Computed values

B/Cu(111) (single adatom) | DFT-PBEsol (remark: the same calculation in r2SCAN+rVV10 missed its lab check on barriers) | hopping diffusion barrier in the easiest direction 0.065 eV
the reaction CCHCC* → CHC* + C2* on Ir(211) | rev-vdW-DF2 (remark: not checked against measurements) | reaction energy (each species adsorbed separately) -0.91 eV
β-Si₃N₄ in P6₃/m, Vac_N–Al_Si pair, charge -1, spin 1/2, on the N site with 3 Si at a mean 1.73 Å, about Cs symmetry, nucleus: Si with 3 N at 1.76 to 1.78 Å, with the most spin | DFT-HSE06 (remark: the isotropic part lacks core polarization) | principal ²⁹Si hyperfine value (smallest in size) -696 MHz | principal ²⁹Si hyperfine value (middle in size) -696 MHz | principal ²⁹Si hyperfine value (largest in size) -799 MHz
a-Al₂O₃ with an OH site density of 7.2 sites/nm², reaction O-[C3H9Si]* + HfCl4 → O-HfCl3* + [C3H9Si]Cl at a full inhibitor layer of (dimethylamino)trimethylsilane (bound by SiMe3(NMe2) + H* → SiC3H9* + C2H7N; 2.7 per nm²), less one molecule per cell,, lateral cell area: 1.11 nm² | ωB97M-V//r2SCAN+rVV10 (remark: not checked against measurements; one patch of a glass that a learned potential made; the slab has a lower form) | transition-state energy (relative to the separated reactants) -0.30 eV | activation barrier (from the adsorbed state) 1.67 eV | reaction energy (from the separated reactants to the adsorbed products) -1.71 eV | reaction energy (from the separated reactants to the separated products) -0.77 eV
methylated a-SiO₂ (SiOCH model) with 2.8 Si-CH₃ and 1.4 OH per nm², trihydrido(trimethylamine)aluminium adsorbed, 1.45 nm² periodic slab, gas held at 10 Pa | transition-state theory on rev-vdW-DF2//r2SCAN+rVV10 (remark: not checked against measurements; one patch of a glass that a learned potential made; the slab may have a lower form) | log10 of the equilibrium fractional coverage by the intact molecule, ignoring reactions (250 °C) -6.0
gas-phase reaction TiCl3(NEt2) → TiCl3(NHEt) + C2H4 | transition-state theory on r2SCAN-D4//PBE0-D3(BJ) (remark: not checked against measurements) | log10 of the high-pressure rate constant in s⁻¹ (200 °C) -16.6 | log10 of the high-pressure rate constant in s⁻¹ (300 °C) -11.3 | log10 of the high-pressure rate constant in s⁻¹ (400 °C) -7.5
ferroelectric LiNbO₃, Ge_Li, Δμ_i = 0 for all elements, relative to the elemental phases | rev-vdW-DF2 with HSE06 band edges (remark: not checked against measurements) | formation energy with Fermi level in mid gap 0.32 eV | most stable charge with Fermi level in mid gap 3 e
one Ne atom on free-standing monolayer h-BN with a four-atom hole (one N and its three neighbours) whose 6 rim atoms each carry one H | transition-state theory on rev-vdW-DF2 on r2SCAN+rVV10 geometries (remark: not checked against measurements; rough, by a factor of ten or more; no tunnelling) | log10 of the rate of crossing the barrier through the sheet in s⁻¹ (per opening, from the gas at 1 bar, 25 °C) -3.6 | log10 of the rate of crossing the barrier through the sheet in s⁻¹ (per opening, from the gas at 1 bar, 400 °C) 2.0
the gas-phase reaction HfCl4 + NH3 → HfCl3(NH2) + HCl | ωB97M(2)//PBE0-D3(BJ) (remark: not checked against measurements; the saddle lies below the separated products; the barrier from the reactants' complex may be much higher) | activation enthalpy at 298 K (one step, from separated reactants) 72.2 kJ/mol
Gd–Sc co-doped polar o-phase ZrO₂ (Pca2_1) with Gd on 6.25% and Sc on 6.25% of cation sites, compensated by vacancies on 3.12% of O sites, stress-free, one Zr₂₈Gd₂Sc₂O₆₂ SQS, monodomain, 1 = long axis, 3 = polarization direction with fluorite as the nonpolar reference | DFT-HSE06 (remark: not checked against measurements; a more distorted form of the stress-free polar phase is lower) | piezoelectric constant e33 -0.91 C/m² | piezoelectric constant e31 -1.00 C/m² | piezoelectric constant e32 -1.47 C/m² | piezoelectric constant e15 -0.09 C/m² | piezoelectric constant e24 0.64 C/m²
W in Im-3m, step along [1-11] on the (110) surface, unreconstructed, one layer high, from the vicinal (3 2 -1) surface with terraces 6.4 Å wide, for the W atom with 10 neighbours within 3.28 Å | DFT-PBEsol | outward displacement from the bulk site (normal to the vicinal surface) -0.09 Å | mean change in its bond lengths from the bulk -1.7 % | centre of its occupied d states (relative to the Fermi level) -2.48 eV
gas-phase dissociative electron attachment e⁻ + GaH2(NHMe) → GaH(NHMe) + H⁻ | r2SCAN-D4//ωB97X-D3(BJ) (remark: not checked against measurements) | thermochemical threshold energy at 0 K 2.69 eV
wurtzite-structure GaN with 50% of its cation sites occupied by Sc, film orientation (0001), biaxial strain -1%, one Ga₂₄Sc₂₄N₄₈ SQS, switching path: uniform, via layered hexagonal | HSE06 on r2SCAN+rVV10 geometries | calculated band gap (at the transition state) 2.6 eV
O-site vacancy in amorphous quaternary In–Ga–Zn–O, In:Ga:Zn = 1:3:6, average over samples | r2SCAN + transition-state theory (remark: a learned potential made the glass; not checked against measurements) | activation energy of the defect's diffusivity (charge +2, 100 to 400 °C) 1.46 eV
bare AlN(101̄0), reaction Mg(C5H5)2(g) → MgC5H5* + C5H5* (dissociative adsorption; MgC5H5 goes to the N atom and C5H5 to the Al atom) at two bonded surface atoms (bare Al and bare N), 1.23 nm² slab cell | rev-vdW-DF2//r2SCAN+rVV10 (remark: not checked against measurements; crowded by its periodic images) | adsorption energy before reaction (negative if bound) -3.23 eV
a-In–Ga–Zn–O with cation ratio In:Ga:Zn = 1:2:1, Ga atom (bonded to 4 O; 3.56 Å from the defect) at interstitial H (charge -1; as H on metal; nearest metals Zn at 1.6 Å, In at 2.2 Å, Ga at 2.2 Å, Ga at 3.3 Å and Zn at 3.6 Å) | DFT-r2SCAN (remark: such values missed their lab check; a learned potential made the glass; usually not the lowest form at this charge; includes a lasting rearrangement of the glass) | quadrupole coupling C_Q of ⁷¹Ga -17.6 MHz | field-gradient asymmetry η 0.33
reaction SiH3N(CH3)2* → N(CH3)2* + SiH3* on Si-terminated tetragonal MoSi2(112) precovered with 12.1 O per nm², simulation cell of 1.24 nm² in the surface plane | harmonic transition-state theory on r2SCAN+rVV10//rev-vdW-DF2 (remark: the same calculation in rev-vdW-DF2 missed its lab check on clean surfaces' barriers; the surface itself rearranges; the layer has a lower arrangement that the search missed; may include a further rebuilding of the surface; may be too fast, as any rise to the separated fragments isn't counted) | log10 of the forward rate constant in s⁻¹ (200 °C) -2.4 | log10 of the forward rate constant in s⁻¹ (300 °C) 0.3 | log10 of the forward rate constant in s⁻¹ (400 °C) 2.1
F_O defect in a-Ga-Zn-O (Ga/Zn = 1/5), at the oxygen site with four zinc nearest neighbours at 1.93, 1.95, 1.95 and 2.02 Å prior to defect formation | DFT-r2SCAN (remark: a learned potential made the glass; not checked against measurements; one site in one model; the ion has left its site, so it's more like an interstitial near a neutral vacancy) | transition level below conduction band (+1/-1) -0.34 eV
gaseous ZrH⁻, triplet, anion of: zirconium monohydride | B2GP-PLYP-D3(BJ)//ωB97X-D3(BJ) (remark: the singlet is spin-contaminated, so the true gap is probably about twice this; spin-contaminated) | electronic energy of the singlet relative to the triplet 0.34 eV
amorphous In-Ga-Zn oxide (In:Ga:Zn = 2:1:1), O atom (bonded to 2 In and 1 Ga; to 2 In and 2 Ga without the defect; 3.26 Å from the defect) at an O vacancy (charge 0; the missing O was bonded to 1 In, 1 Ga and 1 Zn; nearest metals Zn at 1.5 Å, Ga at 1.7 Å, In at 2.1 Å, Ga at 2.9 Å and Zn at 3.5 Å) | DFT-r2SCAN (remark: such values missed their lab check; a learned potential made the glass) | quadrupole coupling C_Q of ¹⁷O -4.08 MHz | field-gradient asymmetry η 0.87
COOH* dissociation into CO* and OH* on Ru(101̄1) | RPBE//rev-vdW-DF2 | activation barrier from the adsorbed reactant 0.36 eV
Ca₂Hg in Pnma, r²SCAN geometry, b < a < c setting | PBEsol + Boltzmann transport with a constant relaxation time (remark: the same calculation in r2SCAN missed its lab check on Hall coefficients for a constant mean free path; so anisotropic that a polycrystal's value can lie far from the mean) | ordinary weak-field Hall coefficient at 295 K (negative if electron-like) (field along a) -7.46 ×10⁻¹⁰ m³/C | ordinary weak-field Hall coefficient at 295 K (negative if electron-like) (field along b) -11.0 ×10⁻¹⁰ m³/C | ordinary weak-field Hall coefficient at 295 K (negative if electron-like) (field along c) -6.59 ×10⁻¹⁰ m³/C | ordinary weak-field Hall coefficient at 295 K (negative if electron-like) (averaged over directions) -8.35 ×10⁻¹⁰ m³/C
monoclinic ZrO2 in P21/c, interstitial H next to interstitial H, charge -1, spin 1/2, about C1 symmetry, nucleus: Zr with 7 O at 2.08 to 2.26 Å, 3.24 Å from the atom with the most spin | DFT-HSE06 (remark: not checked against measurements; this charge is never the stable one) | quadrupole coupling eQVzz/h of ⁹¹Zr -13.6 MHz | field-gradient asymmetry η 0.11
theta-CuAl₂ in I4/mcm, Ta_Al | DFT-PBEsol (remark: not checked against measurements) | change in formation energy at a hydrostatic volume change of -1.5% 1 meV | change in formation energy at a hydrostatic volume change of +1.5% 3 meV | change in formation energy at -2% biaxial strain in the (001) plane 14 meV | change in formation energy at +2% biaxial strain in the (001) plane -14 meV | change in formation energy at -1% strain under uniaxial stress along [100] -2 meV | change in formation energy at +1% strain under uniaxial stress along [100] -2 meV
gaseous Si(CF3)4, name: tetrakis(trifluoromethyl)silane | r2SCAN-D4//ωB97X-D3(BJ) (remark: not checked against measurements) | vertical ionization energy 11.78 eV | anion vertical detachment energy 3.23 eV
gaseous SnMe3(NC4H8), name: trimethyl(pyrrolidino)tin | B2GP-PLYP-D3(BJ)//ωB97X-D3(BJ) (remark: not checked against measurements; the ion is at best metastable) | adiabatic electron affinity -0.47 eV | anion vertical detachment energy 0.92 eV
(Y_Hf, V_O) defect pair at the 180° domain wall parallel to (100) in the polar orthorhombic Pca2₁ phase of Hf₀.₅Zr₀.₅O₂, tetragonal pattern of opposite sign on the two sides, aligned polar layers, cation types alternating layer by layer along c, two-site defect carrying charge +1 at (0, 0, 0) and (-0.25, -0.25, -0.25) in the high-symmetry nonpolar cell, 3-coordinate O position, 1 defect per 51 Å² of DW | HSE06 on r2SCAN+rVV10 geometries (remark: not checked against measurements; uncorrected for its images' field, which can attract the wall; the defect changes its form as the wall passes) | size of its energy difference between the two domains 0.764 eV
low-density a-InGaZnO₄ (ρ = 4.75 g/cm³), 12 O atoms (those within 4 Å of the defect) at an O vacancy (charge +2; the missing O was bonded to 2 In, 1 Ga and 1 Zn; nearest metals Ga at 2.1 Å, In at 2.2 Å, In at 2.7 Å, Zn at 2.9 Å and Ga at 3.1 Å) | DFT-r2SCAN (remark: not checked against measurements; a learned potential made the glass; includes a lasting rearrangement of the glass; without the cell's charged background, about 0.2 eV higher per unit of positive charge) | mean initial-state O 1s binding-energy shift (relative to the same atoms without the defect) 0.35 eV
a-In–Ga–Zn–O with cation ratio In:Ga:Zn = 1:4:1, hydroxyl's O at interstitial H (charge +1) | LAK ΔSCF on r2SCAN geometries (remark: a learned potential made the glass; some sites include a lasting rearrangement of the glass) | scatter (1σ) of the core-level O 1s binding-energy shift (over 8 sites) 0.41 eV
H on O's site in a stack of monoclinic HfO2(010) between Mo(110) electrodes, 1.8 Å from the electrode's outer plane at interface 1, at a site bonded to 2 Hf + 2 Mo, 9.4×10¹³ per cm² | DFT-r2SCAN (remark: one site in one model; the defect moves or rebonds away from this site; not checked against measurements) | formation energy at the electrode's Fermi level (against H2 molecules and O2 molecules) 3.98 eV
diamond cubic Si, Zrᵢ, charge +1, spin 3/2, about Td symmetry, nucleus: Si with 4 Si at 2.34 to 2.36 Å, 4.54 Å from the atom with the most spin, mean of 12 alike | DD-PBE0 on HSE06 geometries (remark: the isotropic part lacks core polarization) | isotropic ²⁹Si hyperfine coupling a -5.00 MHz | axial ²⁹Si hyperfine coupling b (A∥ = a + 2b) -0.09 MHz
Rh in Fm3̄m, carbon interstitial at the 60-degree dislocation with a 1/2⟨110⟩ Burgers vector, slip vector 1/2⟨110⟩ on (111), line sense along ⟨110⟩, one defect per 8.0 Å of dislocation length | RPBE on PBEsol geometries (remark: the same calculation in r2SCAN missed its lab check in other metals) | binding energy to the dislocation (positive if they attract) 0.62 eV